Crystal	Symmetry	System	Functional	Remark	Surface energy per unit area [J/m²]	observed
MgZnTe2	R3m	(11-20) surface, 4.4 Å film	PET-OMat-S (machine-learned potential)	-	0.21	-
NaBi	P4/mmm	(110) surface, 9.6 Å film	r2SCAN+rVV10	doubtful: it includes the strain energy of another functional's geometry	0.38	-
(11-20)-oriented HgZnS2 surface	R3m	d_slab = 7.9 Å	MACE-MPA-0+D3(BJ) (machine-learned potential)	-	0.42	-
alpha-quartz SiO2	P3121	(0001) surface, 7.3 Å film	MACE-MPA-0 (machine-learned potential)	-	2.20	SiO2 (quartz, P3121): mean surface energy = 0.78 J/m² (powder)
(110)-oriented zinc-blende HgSe surface	F-43m	d_slab = 6.6 Å	PET-MAD-S 1.6 (machine-learned potential)	-	0.25	-
(0001)-oriented β-Sn3N4 surface	-	d_slab = 5.2 Å	PET-OMAD-S+D3(BJ) (machine-learned potential)	-	1.96	-
(001)-oriented ε-Ti2N surface	-	d_slab = 7.5 Å	GGA-PBE	-	2.70	-
(010)-oriented CoFe surface	P21/m	d_slab = 12.0 Å	GGA-PBEsol	doubtful: it includes the strain energy of another functional's geometry	2.92	-
(100)-oriented K2PbPCl surface	Cmmm	d_slab = 9.8 Å	SCAN	doubtful: it includes the strain energy of another functional's geometry	0.13	-
(11-20)-oriented Mg3ZnO4 surface	R-3m	d_slab = 6.0 Å	GGA-PBEsol	-	2.05	-
(101)-oriented CuO surface	P42/mmc	d_slab = 10.3 Å	GGA-PBE	-	0.60	-
rock-salt SrTe	Fm-3m	(110) surface, 9.5 Å film	PW91	doubtful: it includes the strain energy of another functional's geometry	0.56	-
ScAlN2	P4/mmm	(110) surface, 6.5 Å film	GGA-PBE	-	1.02	-
(10-10)-oriented wurtzite AlAs surface	P63mc	d_slab = 10.3 Å	PBE+D3(BJ)	doubtful: it includes the strain energy of another functional's geometry	0.90	-
(11-20)-oriented NiFe surface	R-3m	d_slab = 4.9 Å	GGA-PBE	doubtful: it includes the strain energy of another functional's geometry	2.61	-
ScNbGa2	P4/mmm	(110) surface, 8.2 Å film	GGA-PBE	doubtful: it includes the strain energy of another functional's geometry	1.13	-